Simulation summary

According to DFT (r2SCAN), the Li-B pair (Li_Mg–B_Mg) in magnesia (charge 0, atom: O with 1 B at 1.40 Å, 4 Mg at 2.17 to 2.47 Å and 1 Li at 2.23 Å, 1.4 Å from the defect) has a Bader charge of O (ground state) of -1.66 e and a change in the Bader charge of O (from the perfect crystal) of 0.01 e.